DFT results

Calculations on an O vacancy near the interface in HfO2/SiO2/Si(001) (2.7 Å into the amorphous SiO2 from interface 2, the first interface of SiO2 with HfO2, at a site bonded to 2 Si) with HISS (remark: one site in one model; shallow levels aren't counted) yield an equilibrium trap charge state with EF at Ev of Si of 2 e and a q(EF = EC), Si of 0.00 e.

Calculations on H_i near the SiO2/Si(001) interface in model 2 (5.3 Å into the amorphous SiO2 from interface 1, bonded to 1 O at charge +1, bonded to 1 Si at charge -1) with TASK (remark: one site in one model; shallow levels aren't counted; its depth differs with its charge) yield an equilibrium trap charge state with EF at Ev of Si of 1 e and a q(EF = EC), Si of -1 e.

With HSE06, we obtain for interstitial O near the interface of Si4O5N2 on Si(001) (5.0 Å into the amorphous Si4O5N2 from interface 2, bonded to 1 N + 1 Si at charge 0, bonded to 2 Si at charge -2) (remark: one site in one model; shallow levels aren't counted; its depth differs with its charge) an equilibrium trap charge state with EF at Ev of Si of 0.00 e and a q(EF = EC), Si of -2 e.

With r2SCAN, we obtain for an N vacancy near the interface of Si3N4 on Si(001) (0.2 Å into the amorphous Si3N4 from interface 2, at a site bonded to 3 Si) (remark: one site in one model; shallow levels aren't counted; a nearby site is lower; a lower state of another sort isn't counted) an equilibrium trap charge state with EF at Ev of Si of 1 e and a q(EF = EC), Si of -1 e.

With r2SCAN, we obtain for a Si dangling bond (backed by two Si and one O) with P in place of the Si near the interface of Al2O3 on Si(001) (0.6 Å into the Si from interface 1, the upper (001) face of Si against Al2O3) (remark: one site in one model; shallow levels aren't counted; the defect moves or rebonds away from this site) an equilibrium trap charge state with EF at Ev of Si of 0.00 e and a q(EF = EC), Si of -2 e.